Simulation summary

A neutral Ni-on-Pt antisite (NiPt) in La$_{3}$Pt$_{2}$NiIn$_{3}$ (space group P31m, no. 157) (27-atom cell, chemical potentials of the pure elements) was studied in r²SCAN+rVV10, where its defect formation energy equals 1.92 eV.
A neutral Nb-on-Co antisite (NbCo) in NbRuCoNi (space group Pmmm, no. 47) (32-atom cell, chemical potentials of the pure elements) was studied in r²SCAN (remark: doubtful), where its defect formation energy equals 0.84 eV.
A neutral Al-on-Zn antisite (Al$_{Zn}$) in ZnVAlO$_{4}$ (space group Imma, no. 74) (28-atom cell, chemical potentials of the pure elements) was studied in SOGGA (remark: doubtful: it includes the strain energy of another functional's geometry), where its defect formation energy equals -2.13 eV.
A neutral N-site vacancy (v$_{N}$) (next to 3 Hf and 3 Nb) in HfNb$_{2}$VN$_{4}$ (space group P3m1, no. 156) (32-atom cell, chemical potentials of the pure elements) was studied in HSE (remark: doubtful: it includes the strain energy of another functional's geometry), where its defect formation energy equals 3.41 eV.
Within MACE-MPA-0 (machine-learned potential), a neutral C interstitial (C$_{i}$) in Y$_{8}$SbTe$_{4}$Se$_{3}$ (space group R$\bar{3}$m, no. 166) (32-atom cell, chemical potentials of the pure elements) is found to have a defect formation energy of 1.50 eV.
Within r²SCAN+D4, a neutral Zn self-interstitial (Zn$_{i}$) in Cd$_{5}$ZnS$_{5}$Te (space group P3m1, no. 156) (36-atom cell, chemical potentials of the pure elements) is found to have a defect formation energy of 1.70 eV.
Within r²SCAN, a neutral Rh-on-Cu antisite (RhCu) (next to 8 Cu, 2 Pd and 2 Rh) in RhPdCu$_{6}$ (space group P4/mmm, no. 123) (32-atom cell, chemical potentials of the pure elements) is found to have a defect formation energy of 0.40 eV.
Within BEEF-vdW, a neutral W-on-Ti antisite in TiNbWN3 (space group P-6) (36-atom cell, from the pure elements) (remark: doubtful: it includes the strain energy of another functional's geometry) is found to have a defect formation energy of 3.00 eV.
Within HSE, a neutral La vacancy (site 2 of 2) in LaAlGe (space group P63/mmc) (48-atom cell, from the pure elements) (remark: doubtful: it includes the strain energy of another functional's geometry) is found to have a defect formation energy of 3.35 eV.
A neutral Ir interstitial in Mg4La2IrCu (space group Amm2) (24-atom cell, from the pure elements) was studied in r²SCAN, where its defect formation energy equals -0.39 eV.
Within vdW-DF-cx, a neutral Te-site vacancy (VTe) in Cd$_{7}$Se$_{5}$Te$_{2}$ (space group I$\bar{4}$m2, no. 119) (28-atom cell, chemical potentials of the pure elements) (remark: doubtful: it includes the strain energy of another functional's geometry) is found to have a defect formation energy of 2.54 eV.
Within GGA-PBEsol, a neutral S-site vacancy (VS) (site 2 of 3) in MnGa$_{2}$S$_{3}$Te (space group P1, no. 1) (35-atom cell, chemical potentials of the pure elements) is found to have a defect formation energy of 2.63 eV.